[PBE] In2AsPO8 (space group C2): mean electron effective mass = 0.46 m_e
[optB88-vdW] Y2GeSnO7 (space group Cm), -2.25% biaxial strain in the (010) plane: mean electron effective mass = 0.45 m_e
[r2SCAN+D3(BJ)] indium gallium aluminum nitride InGaAl2N4 (space group P-42m), applied [110]–[001] shear of +6.75%: mean electron effective mass = 0.22 m_e
[PBEsol] strontium aluminum zirconium oxide SrAl2ZrO6 (space group P4/mmm): mean electron effective mass = 0.59 m_e
[PBE+rVV10L] PbGeTi2O6 (space group I4mm), (001) in-plane biaxial strain of -3% (remark: doubtful): mean electron effective mass = 1.37 m_e
[WC] gallium aluminum arsenide Ga4AlAs5 (space group I-4), (001) in-plane biaxial strain of -2.4%: mean electron effective mass = 0.04 m_e
[r2SCAN] AsNbO4 (space group P-1) (remark: doubtful): mean electron effective mass = 1.82 m_e
[rev-vdW-DF2] Ge3Cl8 (space group P2_1/c), -1.6% [010] uniaxial strain (remark: doubtful): mean electron effective mass = 1.68 m_e
[PBEsol] K3B2Nb3O12 (space group P31m), (0001) in-plane biaxial strain of +2.4%: mean electron effective mass = 0.54 m_e
[LDA] LiAsO2 (space group R-3m) (remark: doubtful): mean electron effective mass = 0.42 m_e
[PBE] indium gallium nitride InGa2N3 (space group I-4m2), -1% [001] uniaxial strain: mean electron effective mass = 0.07 m_e
[r2SCAN+rVV10] H2TaNbO6 (space group R-3): mean electron effective mass = 0.56 m_e